First-principles data

Q: What does r2SCAN+rVV10 shifted to the HSE06 gap give for MgInGaSe4 (I-4, no. 82)?
A: The calculated blueshift of the absorption onset from the bandgap is 0.02 eV, the direct absorption onset at α = 10 μm⁻¹ is 3.37 eV, the linear absorption coefficient (direct transitions, 589 nm) is 0.00 per μm and the η_max of an ideal 0.5 μm thick solar cell (direct transitions only) is 11.5 %.

Task: estimate the r2SCAN+rVV10 shifted to the HSE06 gap result for BaBiAuTe3 (P21/m, no. 11).
Answer: calculated blueshift of the absorption onset from the bandgap 0.56 eV, direct absorption onset at α = 10 μm⁻¹ 2.07 eV, linear absorption coefficient (direct transitions, 589 nm) 11 per μm and η_max of an ideal 0.5 μm thick solar cell (direct transitions only) 20.3 %

Q: What does r2SCAN shifted to the HSE06 gap give for NaYb2OsO6 (Pmn21, no. 31)?
A: The calculated blueshift of the absorption onset from the bandgap is 0.84 eV, the direct absorption onset at α = 10 μm⁻¹ is 3.26 eV, the linear absorption coefficient (direct transitions, 589 nm) is 0.00 per μm and the η_max of an ideal 0.5 μm thick solar cell (direct transitions only) is 1.8 %.

Task: estimate the r2SCAN+rVV10 shifted to the HSE06 gap result for Cs2PdBi2 (Cmcm, no. 63).
Answer: calculated blueshift of the absorption onset from the bandgap 0.28 eV, direct absorption onset at α = 10 μm⁻¹ 1.36 eV, linear absorption coefficient (direct transitions, 589 nm) 42 per μm and η_max of an ideal 0.5 μm thick solar cell (direct transitions only) 23.8 %

Q: What does r2SCAN+rVV10 shifted to the HSE06 gap give for C16H13BrO2 (P21, no. 4)?
A: The calculated blueshift of the absorption onset from the bandgap is 0.10 eV, the direct absorption onset at α = 10 μm⁻¹ is 3.46 eV, the linear absorption coefficient (direct transitions, 589 nm) is 0.00 per μm and the η_max of an ideal 0.5 μm thick solar cell (direct transitions only) is 1.4 %.

Task: estimate the r2SCAN shifted to the HSE06 gap + spin-orbit coupling result for TlPbI2Cl (Cmcm, no. 63).
Answer: calculated blueshift of the absorption onset from the bandgap 0.15 eV, direct absorption onset at α = 10 μm⁻¹ 2.87 eV, linear absorption coefficient (direct transitions, 589 nm) 0.00 per μm and η_max of an ideal 0.5 μm thick solar cell (direct transitions only) 14.1 %

Q: What does r2SCAN shifted to the HSE06 gap give for TbErAg2Se4 (Cmm2, no. 35) (remark: 4f levels left out)?
A: The calculated blueshift of the absorption onset from the bandgap is 0.50 eV, the direct absorption onset at α = 10 μm⁻¹ is 3.05 eV, the linear absorption coefficient (direct transitions, 589 nm) is 0.0088 per μm and the η_max of an ideal 0.5 μm thick solar cell (direct transitions only) is 11.6 %.

Task: estimate the r2SCAN+rVV10 shifted to the HSE06 gap result for Rb2CeU2Se6 (C2/m, no. 12).
Answer: calculated blueshift of the absorption onset from the bandgap 0.01 eV, direct absorption onset at α = 10 μm⁻¹ 0.86 eV, linear absorption coefficient (direct transitions, 589 nm) 9.5 per μm and η_max of an ideal 0.5 μm thick solar cell (direct transitions only) 25.5 %

Task: estimate the r2SCAN shifted to the HSE06 gap result for CuCmOS (P4/nmm, no. 129).
Answer: calculated blueshift of the absorption onset from the bandgap 0.06 eV, direct absorption onset at α = 10 μm⁻¹ 3.29 eV, linear absorption coefficient (direct transitions, 589 nm) 0.00 per μm and η_max of an ideal 0.5 μm thick solar cell (direct transitions only) 9.5 %

Task: estimate the r2SCAN shifted to the HSE06 gap result for Hf3N4 (trihafnium tetranitride) (R-3m, no. 166).
Answer: calculated blueshift of the absorption onset from the bandgap 0.72 eV, direct absorption onset at α = 10 μm⁻¹ 3.62 eV, linear absorption coefficient (direct transitions, 589 nm) 0.00 per μm and η_max of an ideal 0.5 μm thick solar cell (direct transitions only) 6.2 %

Task: estimate the r2SCAN+rVV10 shifted to the HSE06 gap result for AuPSe (Pca21).
Answer: calculated blueshift of the absorption onset from the bandgap 0.44 eV, direct absorption onset at α = 10 μm⁻¹ 1.61 eV, linear absorption coefficient (direct transitions, 589 nm) 51 per μm and η_max of an ideal 0.5 μm thick solar cell (direct transitions only) 16.5 %

Q: What does r2SCAN+rVV10 shifted to the HSE06 gap give for W3Se2S4 (P-6m2, no. 187)?
A: The calculated blueshift of the absorption onset from the bandgap is 0.68 eV, the direct absorption onset at α = 10 μm⁻¹ is 2.35 eV, the linear absorption coefficient (direct transitions, 589 nm) is 4.3 per μm and the η_max of an ideal 0.5 μm thick solar cell (direct transitions only) is 14.3 %.

Task: estimate the r2SCAN+rVV10 shifted to the HSE06 gap result for NaLiCdTe2 (P3m1, no. 156).
Answer: calculated blueshift of the absorption onset from the bandgap 0.09 eV, direct absorption onset at α = 10 μm⁻¹ 3.15 eV, linear absorption coefficient (direct transitions, 589 nm) 2.1 per μm and η_max of an ideal 0.5 μm thick solar cell (direct transitions only) 22.4 %

Task: estimate the r2SCAN shifted to the HSE06 gap result for Zr2Ni2AlBi (I-42d).
Answer: calculated blueshift of the absorption onset from the bandgap 0.13 eV, direct absorption onset at α = 10 μm⁻¹ 1.29 eV, linear absorption coefficient (direct transitions, 589 nm) 47 per μm and η_max of an ideal 0.5 μm thick solar cell (direct transitions only) 20.1 %

Q: What does r2SCAN shifted to the HSE06 gap + spin-orbit coupling give for YbCN2 (Pnma, no. 62)?
A: The calculated blueshift of the absorption onset from the bandgap is 0.09 eV, the direct absorption onset at α = 10 μm⁻¹ is 2.24 eV, the linear absorption coefficient (direct transitions, 589 nm) is 0.00 per μm and the η_max of an ideal 0.5 μm thick solar cell (direct transitions only) is 18.8 %.

Task: estimate the r2SCAN shifted to the HSE06 gap result for Ag3SI (R3).
Answer: calculated blueshift of the absorption onset from the bandgap 0.48 eV, direct absorption onset at α = 10 μm⁻¹ 2.94 eV, linear absorption coefficient (direct transitions, 589 nm) 2.5 per μm and η_max of an ideal 0.5 μm thick solar cell (direct transitions only) 16.0 %